compound & symmetry & system & functional & remark & result \\
\hline
Ru2RhNiAl4 & P4mm & - & HISS+SOC & - & theoretical band gap 0.0 eV \\
KMg4PAs2 & P4/mmm & at 1 GPa & TASK & - & electron effective mass 0.36 m_e \\
HfZrN₂ & P6̄m2, hexagonal & initially P6̄m2 & DFT-PBEsol & - & volume 12 Å³/atom \\
FeIr₂Al₄ & I4/mmm, tetragonal & cell parameters taken from FeCo₂Al₄ & PBEsol+SOC & - & density of states within about 0.2 eV of the Fermi level 0.255 states/eV per atom; largest spin moment on one atom 0.000 μB \\
Sc₆GeC & P2/m, monoclinic & - & OFR2 & doubtful: it includes the strain energy of another functional's geometry & formation energy -0.3 eV/atom \\
Pb₂ZrSnO₆ & Pmm2, orthorhombic & under biaxial strain of -1% in the (001) plane & GW (G0W0@r2SCAN) & doubtful: the step to a band edge, which was taken from another method's bands, may not hold here & theoretical band gap 3.5 eV \\
V2Mn3Co & R-3m & - & OFR2 & - & density of states within about 0.2 eV of the Fermi level 1.149 states/eV per atom \\
NaSrHfNbO6 & F-43m & - & HSE06@PBE & - & theoretical smallest direct gap 4.417 eV \\